Formula; Symmetry; System; Functional; Remark; Result; expt.
RuPdO4; Cmmm; (010) face, 9.5 Å thick layer; r2SCAN; -; specific surface energy 1.13 J m-2; -
stannite Cu2MnGeSe4; -; neutral O interstitial defect (O_i), periodic cell with 32 atoms; r2SCAN; -; largest host-atom relaxation distance 0.579 angstrom; -
MgScCu2Ga2; P-3m1; -; PBEsol; -; B0 85 GPa; -
LiSc2RuO6; P21/c; Zr substituting for Sc, 1 in 8; HSE06; not the ground state; substitution energy E_sub -0.81 eV; -
GeO2; Ima2; Sn at the Ge position (SnGe), x_Sn = 25%; HSE06; -; "computed width of the largest electronic gap close to EF 5.014 eV; computed E_gap (HOMO-LUMO) 5.014 eV"; undoped GeO2 (rutile, P42/mnm): band gap = 4.68 eV
Cs3La3Te5S; Cm; -; r2SCAN; -; "direction-averaged hole mass mh (harmonic mean) 0.606 m_e; formation energy referenced to the R-3m phases of CsLaS2 and CsLaTe2 12.82 meV atom⁻¹"; -
IrPtSn4; P4/mmm; Ni substituting for Ir, 1 in 4; r2SCAN; -; "cell length a 4.517 angstrom; c 6.416 angstrom; mean distance between the dopant and its 8 nearest neighbours 2.729 angstrom; atomic volume change ΔΩ/Ω0 -0.693 %"; -
wolframite-type FeVO4; -; -; PBEsol; not the ground state; lowest ω_opt(Γ) (< 0 if imaginary) 116.0 cm⁻¹; -
Cu3VSSe3; R3m; -; SCAN; -; formation energy per atom -0.59 eV atom⁻¹; -
rhombohedral KNbO3; R3m; Pb at the Nb position (PbNb), 1 of 7 replaced; HSE06; -; "computed width of the largest electronic gap close to EF 3.563 eV; computed E_gap (HOMO-LUMO) 0.000 eV; total spin moment per cell 0.999 Bohr magnetons; highest spin magnetic moment among all atomic sites 0.097 Bohr magnetons"; -
Mo5Ge3C; P6_3/mcm; Pb at the Mo position (PbMo) (8-fold site), 1 of 20 replaced; PBEsol; -; DOS within ~0.4 eV of EF 0.716 states/eV per atom; -
CrNi5Zn4; P4/mmm; -; MACE-MPA-0 (machine-learned potential); -; "stiffness matrix element C44 110.8 GPa; Poisson's ratio (Voigt–Reuss–Hill average) 0.305; polycrystalline longitudinal elastic wave velocity vl 5.388 km s⁻¹; polycrystalline shear wave velocity 2.856 km s⁻¹; θD from elastic constants 415.6 K"; -
Co3Pt2Ni4; -; (100) thin film, thickness ≈ 11 Å, indices referred to the ordered cell, Fe substituted for the outermost Ni; PBEsol; -; vacuum work function 4.67 eV; -
ferroelectric LiNbO3; R3c; Te substituting for Nb, 12.5% Te; r2SCAN; -; "cell length a 5.143 angstrom; c 13.90 angstrom; mean distance between the dopant and its 6 nearest neighbours 2.033 angstrom; atomic volume change ΔΩ/Ω0 0.304 %"; -
β-Po; -; (10-10) face, 6.9 Å thick layer; r2SCAN; doubtful; specific surface energy 0.22 J m-2; -
PtCu2Al2; P3m1; -; PBEsol; -; "stiffness matrix element C33 291.0 GPa; stiffness matrix element C44 48.37 GPa; Poisson's ratio (Voigt–Reuss–Hill average) 0.320; polycrystalline longitudinal elastic wave velocity vl 5.009 km s⁻¹; polycrystalline shear wave velocity 2.578 km s⁻¹; θD from elastic constants 352.3 K"; -
Hf5RhSb2; I4/mcm; (101) face, 4.9 Å thick layer; r2SCAN; -; vacuum work function 4.08 eV; -
GeC; Cmc2_1; -; r2SCAN; -; direction-averaged hole mass mh (harmonic mean) 0.382 m_e; -
Cu3Sn; P63/mmc; Pd substituting for Cu, 1 in 18; SG4; -; DOS within ~0.4 eV of EF 0.287 states/eV per atom; -
PdTeI; P42/mmc; -; r2SCAN+SOC; doubtful: it includes the strain energy of another functional's geometry; formation energy per atom -0.43 eV atom⁻¹; -
Cd3STe2; P3m1; (11-20) surface, 6.6 Å film; r2SCAN; -; electron affinity χ 3.77 eV; -
Nb5Si3; P63/mcm; Rh substituting for Nb (8-fold site), 1 in 20; HSE06; -; DOS within ~0.4 eV of EF 0.527 states/eV per atom; -
IrRh2Pt; R-3m; (11-20) face, 8.1 Å thick layer; MS0; -; vacuum work function 4.84 eV; -
SrRhPdP2; I-4m2; -; r2SCAN+SOC; -; DOS within ~0.4 eV of EF 0.566 states/eV per atom; -
CeY2In3; P4/mmm; -; r2SCAN; doubtful; total magnetic moment per atom 0.15 Bohr magnetons per atom; -
ZnCd2Hg4STe6; Cm; -; HSE06; -; formation energy per atom -0.41 eV atom⁻¹; -
Cs2CaClI3; Immm; (010) face, 15.1 Å thick layer; PBEsol; -; ionization potential 5.52 eV; -
TiMnTe4; P-3m1; neutral Ti on the Te site (TiTe) (next to 3 Mn), 24-atom supercell, referenced to the pure elements; LDA; doubtful: it includes the strain energy of another functional's geometry; formation energy E_f 1.45 eV; -
Mg6RhBi2; P-62m; (10-10) face, 21.1 Å thick layer; optB88-vdW; doubtful: it includes the strain energy of another functional's geometry; specific surface energy 0.56 J m-2; -
SiC; P3m1; Cl at the C position (ClC) (site 2 of 5), 1 of 20 replaced; r2SCAN+D3(BJ)-ATM; doubtful; "total spin moment per cell 0.125 Bohr magnetons; highest spin magnetic moment among all atomic sites 0.002 Bohr magnetons"; -
Ga5PAs4; I-4m2; -; PBEsol; -; "stiffness matrix element C13 51.28 GPa; stiffness matrix element C33 113.9 GPa; stiffness matrix element C44 56.92 GPa; Poisson's ratio (Voigt–Reuss–Hill average) 0.242; Vickers hardness (empirical model) 6.802 GPa; polycrystalline longitudinal elastic wave velocity vl 5.093 km s⁻¹"; -
Si6C5Ge; C222; neutral Ge on the Si site (GeSi) (3-fold site), 72-atom supercell, referenced to the pure elements; PET-MAD-S 1.6 (machine-learned potential); -; formation energy E_f 1.05 eV; -